{"compound": "As3OSr3Ta(001) surface", "space_group": "Pnma", "method": "r2SCAN+rVV10", "E_surf [J/m^2]": 0.5}
{"compound": "Ba7In3O2(100) surface", "space_group": "Cmmm", "method": "r²SCAN", "E_surf [J/m^2]": 0.5}
{"compound": "Ge3Mo5(112) surface", "space_group": "I4/mcm", "method": "r²SCAN", "E_surf [J/m^2]": 1.8}
{"compound": "La3BiO7", "space_group": "Cmcm", "system": "(110) surface", "method": "r²SCAN", "remark": "may be polar", "E_surf [J/m^2]": 1.0}
{"compound": "tricalcium uranate (Ca3UO6)", "space_group": "R-3", "system": "(11-20) surface plane", "method": "r²SCAN", "E_surf [J/m^2]": 1.0}
{"compound": "Al10Fe2Y(100) surface", "space_group": "Cmcm", "system": "treated as non-magnetic", "method": "LDA", "E_surf [J/m^2]": 1.5}
{"compound": "Ni3InGe2", "space_group": "P6/mmm", "system": "(10-10) surface, no spin", "method": "r²SCAN", "E_surf [J/m^2]": 1.3}
{"compound": "Sc4Zn(001) surface", "space_group": "I4/mmm", "method": "r²SCAN", "E_surf [J/m^2]": 1.2}
{"compound": "Li3Se8Sn4(10-14) surface", "space_group": "R-3m", "method": "r2SCAN+rVV10", "E_surf [J/m^2]": 0.4}
{"compound": "Ge2Te3(10-12) surface", "space_group": "P-31m", "method": "r²SCAN", "E_surf [J/m^2]": 0.1}
{"compound": "wurtz-stannite AgCd2GaS4(100) surface", "method": "r²SCAN", "E_surf [J/m^2]": 0.4}
{"compound": "Mg4PdY(101) surface", "space_group": "Pmma", "method": "r²SCAN", "E_surf [J/m^2]": 1.0}
{"compound": "rankinite (tricalcium disilicate)", "system": "(010) surface plane", "method": "r²SCAN", "E_surf [J/m^2]": 0.9}
{"compound": "NaRbTe(001) surface", "space_group": "P4/nmm", "method": "r2SCAN+rVV10", "E_surf [J/m^2]": 0.2}
{"compound": "lithium samarium molybdate (LiSmMo2O8)", "space_group": "P2/c", "system": "(100) surface plane", "method": "r²SCAN", "E_surf [J/m^2]": 0.3}
{"compound": "ZrMnSi2", "space_group": "Immm", "system": "(103) surface", "method": "PBEsol", "E_surf [J/m^2]": 2.2}
{"compound": "LaNiSi2(131) surface", "space_group": "Cmcm", "system": "treated as non-magnetic", "method": "r²SCAN", "E_surf [J/m^2]": 1.3}
{"compound": "Mn3Ni5(010) surface", "space_group": "Cmmm", "method": "r²SCAN", "E_surf [J/m^2]": 2.3}
{"compound": "InNbO3", "space_group": "Fd-3m", "system": "(311) surface", "method": "r²SCAN", "E_surf [J/m^2]": 0.8}
{"compound": "N2PbTi3(10-12) surface", "space_group": "P63/mmc", "method": "r²SCAN", "E_surf [J/m^2]": 1.1}
{"compound": "PtTeY4(101) surface", "space_group": "Pnma", "method": "r²SCAN", "E_surf [J/m^2]": 0.9}
{"compound": "SrVSe3", "space_group": "P21", "system": "(11-1) surface", "method": "r²SCAN", "E_surf [J/m^2]": 0.2}
{"compound": "TiVGeC", "space_group": "P-3m1", "system": "(10-11) surface", "method": "r²SCAN", "E_surf [J/m^2]": 2.1}
{"compound": "Y2Al2Ge3", "space_group": "C2/m", "system": "(20-1) surface", "method": "r²SCAN", "E_surf [J/m^2]": 0.9}
{"compound": "AgZnInSe3", "space_group": "C2221", "system": "(011) surface", "method": "r2SCAN+rVV10", "E_surf [J/m^2]": 0.5}
{"compound": "Br2Cl4SeTl2(101) surface", "space_group": "I4/m", "method": "r²SCAN", "E_surf [J/m^2]": 0.1}
{"compound": "θ-aluminum oxide(100) surface", "method": "r²SCAN", "E_surf [J/m^2]": 0.8, "expt.": "Al2O3 (phase not stated): mean surface energy 0.905 J/m² (polycrystal)"}
{"compound": "BeHo2Pd6(100) surface", "space_group": "Fm-3m", "method": "r²SCAN", "E_surf [J/m^2]": 1.7}
{"compound": "N3PTi4(10-10) surface", "space_group": "P63/mmc", "method": "r²SCAN", "E_surf [J/m^2]": 1.9}
{"compound": "ordered PdIn0.5Al0.5(001) surface", "space_group": "P4/mmm", "method": "r²SCAN", "E_surf [J/m^2]": 1.2}
{"compound": "NbO5Sb(110) surface", "space_group": "Cc", "method": "r²SCAN", "E_surf [J/m^2]": 0.8}
{"compound": "AsS6Sb3(013) surface", "space_group": "Pmc21", "method": "r2SCAN+rVV10", "E_surf [J/m^2]": 0.3}